Computed values

SnPbGe2Bi4Te10 [No. 1] / PET-OMAD-S (machine-learned potential) / bulk modulus B 30 GPa
AgCo [No. 187] / PET-OMat-S (machine-learned potential) / bulk modulus B 125 GPa
Ga3InAl2N6 [No. 12] / GGA-PBE / bulk modulus B 208 GPa
SnSiO4 [No. 65] / MACE-MPA-0+D3(BJ) (machine-learned potential) / bulk modulus B 238 GPa
Ti2CaSrO6 [No. 225] / r²SCAN / bulk modulus B 192 GPa
Pb3Si2GeC6 [No. 157] / GGA-PBE / bulk modulus B 128 GPa
AgCoSiGe [No. 26] / PET-OMat-S (machine-learned potential) / bulk modulus B 102 GPa
AlGa2YN4 [No. 6] / PET-MAD-S 1.6+D3(BJ) (machine-learned potential) / bulk modulus B 161 GPa
AlGaNP [No. 26] / GGA-PBEsol / bulk modulus B 126 GPa
Mo2WTa2 [No. 69] / PET-OMat-S (machine-learned potential) / bulk modulus B 233 GPa
MoWN2 [No. 194] / PET-OMAD-S (machine-learned potential) / bulk modulus B 362 GPa
Ga2In2AsSb3 [Cm] / GGA-PBEsol / bulk modulus B 50 GPa
Al2InGa2Sb5 [C2] / SevenNet-l3i5 (machine-learned potential) / bulk modulus B 37 GPa
WCaBa2O6 [No. 87] / GGA-PBEsol / bulk modulus B 123 GPa
PtCo2Fe3 [No. 123] / SevenNet-0 (machine-learned potential) / bulk modulus B 137 GPa
In2AlYN4 [No. 65] / PW91 / bulk modulus B 165 GPa